DFT results

Q: What does PBEsol on rescaled r2SCAN geometries give for S migration by the interstitial mechanism in Ru2Al3 [I4/mmm] (remark: not checked against measurements)?
A: The migration energy Em within the (001) plane excluding ZPE is 2.23 eV and the diffusion barrier in the (001) plane with r2SCAN zero-point correction is 2.22 eV.